| Crystal | Space group | System | Functional | Remark | Result |
|---|---|---|---|---|---|
| SnFe3Ge2 | P6/mmm | - | DFT (PBEsol) | - | volume 15 Å3/atom |
| SrBaPCl | P3m1, trigonal | - | DFT-LDA | - | volume 34 Å3/atom |
| Ti6CN5 | P-31m, trigonal | - | DFT (r2SCAN) | - | ΔEf -1.7 eV atom⁻¹ |
| Y2CN2O2 | P-3m1, trigonal | biaxial ε∥ = -1.5%, (0001) plane | DD-RSH-CAM | - | calculated band gap 6.3 eV |
| MgHg3Se4 | P-43m | - | PET-OMAD-S (machine-learned potential) | - | volume 28 Å3/atom |
| ordered Cd0.5Hg0.25Zn0.25Se0.75S0.25 | Pmm2, orthorhombic | biaxial ε∥ = -2.4%, (001) plane | PET-MAD-S 1.6 (machine-learned potential) | without LO-TO splitting | maximum zone-center phonon frequency (no LO-TO splitting) 274 cm⁻¹ |
| SnCl3 | C2/m, monoclinic | - | r2SCAN+D3(BJ) | - | unit-cell parameter a 6.501 Å; lattice constant b 11.23 Å; length of lattice vector c 7.789 Å; D_calc 2.723 g/cm3; average distance from each atom to its closest neighbor 2.313 Å; conventional unit cell angle β 105.1 degrees |
| Cu5Ge | C2/m, monoclinic | - | DFT (r2SCAN) | without LO-TO splitting | maximum zone-center phonon frequency (no LO-TO splitting) 234 cm⁻¹ |
| LaCu2GeSi | I4mm, tetragonal | - | DFT (PBEsol) | - | bulk elastic modulus 113 GPa |
| HgMg3Se4 | P-43m | - | mBJ | - | directionally averaged hole effective mass (harmonic mean) 0.561 m_0 |
| PtTiTe3S | P3m1, trigonal | cell parameters taken from PtPdTe3S | DFT-LDA | - | D(E) averaged from about 0.2 eV below to about 0.2 eV above EF 0.775 states/eV per atom; spin polarisation near the Fermi level 47.43 %; maximum atom-resolved spin moment 0.301 μ_B |
| chalcopyrite ZnSiP2 | - | biaxial ε∥ = +1%, (100) plane | DFT (PBEsol) | - | ΔE vs. the undeformed cell 1.513 meV per atom; mean in-plane stress σ∥ (positive = tensile) 1.463 GPa |
| Fe3NiB2 | Fmm2 | - | DFT (r2SCAN) | without LO-TO splitting | maximum zone-center phonon frequency (no LO-TO splitting) 572 cm⁻¹ |
| Au4CuGa | Cmmm | - | DFT (PBEsol) | - | lowest Γ-point phonon frequency excluding acoustic modes (imaginary reported as negative) 60.02 cm⁻¹; electron-phonon coupling parameter 0.557; electron mean free path (EMFP) at 300 K 8.512 nm |
| Sc4As3Te | Cmmm | - | PET-MAD-S 1.6 (machine-learned potential) | - | lowest Γ-point phonon frequency excluding acoustic modes (imaginary reported as negative) 89.94 cm⁻¹ |
| ordered PtI0.75Br1.25 | P1, triclinic | - | MGGAC | - | CBM effective mass 1.19 m_0 |